DFT results

compound	space group	case	method	result
Na$_{3}$VS$_{2}$Se$_{2}$	Fmm2	-	PBEsol	volume per atom 22.7 Å^3/atom
CaS$_{2}$	I4/mcm	-	LDA	θ$_{D}$ from the mean sound velocity 466.3 K
Sr$_{2}$Zn$_{2}$OSe$_{2}$F$_{2}$	I4/mmm	-	r2SCAN+D4	E$_{f}$ -2.41 eV atom⁻¹
YLuO3	Pnma	+4.5% biaxial strain in the (001) plane, other dimensions held	PBEsol	min. optical phonon freq. at Γ (imag. as negative) 28.75 cm-1; one-third of the trace of the high-frequency dielectric tensor 4.478; long-wavelength index of refraction (isotropic average) 2.116